First-principles data

PET-MAD-S 1.6+D3(BJ) (machine-learned potential) predicts that orthorhombic ordered Ga0.5Al0.5Sb in Pmc21 has a lowest q = 0 optical phonon frequency ν_opt (minus sign if imaginary) of 42.31 1/cm, an average κ_L at 300 K of 38.13 W m-1 K-1 and an average lattice thermal conductivity of the isotopically pure crystal at 300 K of 38.86 W m-1 K-1.